We ran transition-state theory on HSE06-D3(BJ)//r2SCAN+rVV10 on HfCl4 adsorbed on a full inhibitor layer of butylphosphonic acid (bound by BuPO3H2 + H* → PC4H10O3* + H2; 5.1 per nm²) on H-terminated Si(100)-(2×1), one H per surface dimer atom (1.18 nm² periodic slab model) (remark: not checked against measurements; with estimated vibrations) and found that its Arrhenius activation energy of molecular desorption (250 °C) is 0.47 eV, its log10 of the rate constant of molecular desorption in s⁻¹ (150 °C) is 10.9, its log10 of the rate constant of molecular desorption in s⁻¹ (250 °C) is 12.0 and its log10 of the rate constant of molecular desorption in s⁻¹ (350 °C) is 12.7.
We ran DD-r2SCAN on the O(C)–O(C) complex in 4H-SiC (energetically preferred configuration in each charge state) (remark: not checked against measurements) and found that its lowest principal value of the elastic dipole (positive if it expands the crystal) (charge -1, Fermi level at the valence band top) is -2.0 eV, its middle principal value of the elastic dipole (positive if it expands the crystal) (charge -1, Fermi level at the valence band top) is 2.2 eV and its highest principal value of the elastic dipole (positive if it expands the crystal) (charge -1, Fermi level at the valence band top) is 12.7 eV.
When interstitial Hf diffusion in α-Ge (path: the lowest for long-range travel, charge +2) is calculated with DFT-r2SCAN (remark: this method missed its lab check), the lowest principal value of the saddle's elastic dipole less the ground state's orientation average (positive if it expands the crystal) is 4.5 eV, the middle principal value of the saddle's elastic dipole less the ground state's orientation average (positive if it expands the crystal) is 6.3 eV and the highest principal value of the saddle's elastic dipole less the ground state's orientation average (positive if it expands the crystal) is 6.3 eV.
We ran optB88-vdW//r2SCAN+rVV10 on bis(ethylcyclopentadienyl)ruthenium adsorbed on a full inhibitor layer of butylphosphonic acid (bound by BuPO3H2 → PC4H10O3* + ½ H2; 5.9 per nm²) on bare Mo(110) slab (1.54 nm² periodic slab model) (remark: not checked against measurements) and found that its molecular adsorption energy (negative if bound) is -0.69 eV.
We ran HSE06 on r2SCAN geometries on an In atom (bonded to 6 O at 2.09 to 2.28 Å) in a-InGaZnO (In:Ga:Zn = 10:1:1) (melt-quench model no. 4, without defects) (remark: such values missed their lab check, which had only other elements; a learned potential made the glass) and found that its quadrupole coupling C_Q of ¹¹⁵In is 195 MHz.
When a nonpolar o-phase (Pbcn) HfO2 (111) film with 5 layers of metal ions and vacuum on both sides (Miller indices referred to a 4.9 × 5.7 × 5.2 Å cell, under -1.5% biaxial strain, clean surfaces) is calculated with r2SCAN+rVV10 (remark: not checked against measurements; the film left that phase as it relaxed, and what it became depends on the search), the spacing between cation layers 1 and 2 (counted from the surface, mean of both faces) is 2.855 Å and the spacing between cation layers 2 and 3 (counted from the surface, mean of both faces) is 2.858 Å.
We ran r2SCAN + T-matrix and Boltzmann transport on Bi(P) in zinc blende InP (charge state 0, 1×10²⁰ defects per cm³) (remark: this method missed its lab check) and found that its mean phonon-defect scattering rate from the mass change alone (0.5 THz) is 0.14 ns⁻¹, its mean phonon-defect scattering rate from the mass change alone (1 THz) is 4.8 ns⁻¹, its mean phonon-defect scattering rate from the mass change alone (1.5 THz) is 81 ns⁻¹, its mean phonon-defect scattering rate from the mass change alone (2 THz) is 25 ns⁻¹ and its mean phonon-defect scattering rate from the mass change alone (3 THz) is 15 ns⁻¹.
When the dication [AlBr(H2O)5]²⁺ in water (singlet octahedral complex) is calculated with ωB97M-V/SMD//B3LYP-D4 with no outer waters, the intrinsic atomic orbital charge on Al is 1.37 e, the intrinsic atomic orbital charge on the Br ligand is -0.50 e, the mean intrinsic atomic orbital charge per water ligand is 0.23 e and the intrinsic atomic orbital charge on the most positive H is 0.460 e.